{"formula": "CaNiSi2", "sg": "Cmcm", "xc": "r2SCAN meta-GGA", "ρph(300 K) along the best-conducting direction (r2SCAN) [μΩ·cm]": 14.10}
{"formula": "Cu2InTh", "sg": "Fm-3m", "xc": "r2SCAN meta-GGA", "ρph(300 K) along the best-conducting direction (r2SCAN) [μΩ·cm]": 23.78}
{"formula": "CuSb", "sg": "P6_3/mmc", "xc": "r2SCAN meta-GGA", "ρph(300 K) along the best-conducting direction (r2SCAN) [μΩ·cm]": 12.43, "ρ_max/ρ_min over crystal directions in r2SCAN": 1.05, "Ziman resistivity ρe-ph at T = 77 K (r²SCAN) [μΩ·cm]": 2.62, "temperature coefficient of resistivity (TCR) due to electron-phonon scattering at 300 K, calculated with r2SCAN [% per K]": 0.345, "τ_Drude (300 K, r2SCAN) [fs]": 6.4, "plasma energy ħω_p (r2SCAN) [eV]": 7.71}
{"formula": "HoPt2Si", "sg": "Pnma", "xc": "r2SCAN meta-GGA", "ρph(300 K) along the best-conducting direction (r2SCAN) [μΩ·cm]": 53.03}